[r²SCAN] MgBeGe2As4 (space group I-4): modulus of rigidity = 39 GPa, Young's modulus = 99 GPa
[r²SCAN+rVV10] Ir3S8 (space group R-3): modulus of rigidity = 91 GPa, Young's modulus = 222 GPa